Simulation summary

triclinic Cr2F9 (P1, triclinic) / r2SCAN+U / cell volume per atom 12.4 A^3/atom
tetragonal Mn2HgO4 (I41/amd, tetragonal) / r2SCAN meta-GGA / cell volume per atom 12.2 A^3/atom
K3CrF6 (Fm-3m) / r2SCAN+U / cell volume per atom 16.6 A^3/atom
cubic Pt8B (Fm-3m, cubic) / r2SCAN meta-GGA / cell volume per atom 14.7 A^3/atom